DFT results

| Formula | Space group | System | Functional | Remark | Electron capture cross section by direct multiphonon emission at 300 K for the defect in charge state 0 [cm²] |
|---|---|---|---|---|---|
| HfO2 (hafnium dioxide) | Pca21 | point defect F_O, O sublattice position coordinated by 3 Hf atoms, mean separation 2.10 Å, total spin magnetization 1 μB (charge state 0), 0 μB (charge state -1), metastable state of the 0 defect | DD-r2SCAN + one-dimensional multiphonon theory with HSE06 coupling | one charge is never the lowest (negative U); near or past the s-wave limit, so it only shows fast capture; such values missed their lab check badly, and real capture can be far faster | 3.2e-14 |